Computed values

LAK on r²SCAN geometries gives an O atom (bonded to 2 In and 2 Ga; 2.18 Å from the defect) at an O vacancy (charge +2; the missing O was bonded to 1 In and 2 Ga; nearest metals Ga at 2.1 Å, In at 2.4 Å, Ga at 2.5 Å, Ga at 3.2 Å and Ga at 3.4 Å) in amorphous In-Ga-Zn-O (In:Ga:Zn = 1:2:1) (remark: such values missed their lab check; a learned potential made the glass) a NQCC C_Q for ¹⁷O of 2.89 MHz. HSE06 on r²SCAN geometries gives an O atom (bonded to 2 In and 2 Zn; 2.43 Å from the defect) at an O vacancy holding two H (charge 0; as two H on metals; the missing O was bonded to 2 In and 2 Zn; nearest metals Zn at 2.0 Å, In at 2.1 Å, In at 2.2 Å, Zn at 2.5 Å and Zn at 3.4 Å) in amorphous In-Ga-Zn-O (In:Ga:Zn = 2:1:1) (remark: such values missed their lab check; a learned potential made the glass) a NQCC C_Q for ¹⁷O of -2.44 MHz. DFT (r2SCAN) predicts that an O atom (bonded to 2 Ga and 1 Zn at 1.84 to 2.02 Å) in amorphous In-Ga-Zn-O (In:Ga:Zn = 2:2:1) (defect-free, quenched sample 3) (remark: such values missed their lab check; a learned potential made the glass) has a NQCC C_Q for ¹⁷O of 5.28 MHz and an electric-field-gradient (EFG) asymmetry η of 0.64. HSE06 on r²SCAN geometries gives an O atom (bonded to 1 Ga and 3 Zn; 2.56 Å from the defect) at an O vacancy (charge +2; the missing O was bonded to 1 In, 1 Ga and 1 Zn; nearest metals Zn at 1.7 Å, In at 2.1 Å, Ga at 2.9 Å, Zn at 3.2 Å and Zn at 3.5 Å) in amorphous InGaZnO₄ generated with a cooling rate of 270 K/ps (remark: such values missed their lab check; a learned potential made the glass; includes a lasting rearrangement of the glass) a NQCC C_Q for ¹⁷O of 1.46 MHz. HSE06 on r²SCAN geometries gives an O atom (bonded to 3 In and 1 Zn; 2.75 Å from the defect) (the lower in coupling of 2 such) at an O vacancy holding one H (charge -1; as H on metal; the missing O was bonded to 2 In, 1 Ga and 1 Zn; nearest metals In at 1.8 Å, In at 1.9 Å, In at 2.7 Å, In at 3.3 Å and Ga at 3.6 Å) in amorphous In-Ga-Zn oxide (In:Ga:Zn = 5:1:3) (remark: such values missed their lab check; a learned potential made the glass; it may ionize in a larger cell; metals trap two of the electrons, and in HSE06 such forms are almost never as stable as charge +1) a NQCC C_Q for ¹⁷O of 0.86 MHz. LAK on r²SCAN geometries gives an O atom (bonded to 1 In and 2 Ga; 3.16 Å from the defect) at interstitial H (charge +1; as a hydroxyl; nearest metals Ga at 2.3 Å, Zn at 2.4 Å, Zn at 2.7 Å, Zn at 2.7 Å and Ga at 3.2 Å) in amorphous In-Ga-Zn-O (In:Ga:Zn = 1:3:2) (remark: such values missed their lab check; a learned potential made the glass) a NQCC C_Q for ¹⁷O of 4.47 MHz. DFT (r2SCAN) gives an O atom (bonded to 4 Zn at 1.93 to 2.13 Å) in amorphous Ga-Zn mixed oxide with a molar Ga-to-Zn ratio of 1:2 (defect-free, quenched sample 1) (remark: such values missed their lab check; a learned potential made the glass) a NQCC C_Q for ¹⁷O of -2.19 MHz and an electric-field-gradient (EFG) asymmetry η of 0.29. DFT (r2SCAN) predicts that an O atom (bonded to 1 In and 2 Ga; 2.55 Å from the defect) at interstitial H (charge -1; as H on metal; nearest metals Ga at 1.7 Å, In at 2.0 Å, Ga at 2.7 Å, In at 3.3 Å and In at 3.3 Å) in amorphous In-Ga oxide (In:Ga = 1:1) (remark: such values missed their lab check; a learned potential made the glass; usually not the lowest form at this charge) has a NQCC C_Q for ¹⁷O of 6.53 MHz and an electric-field-gradient (EFG) asymmetry η of 0.32.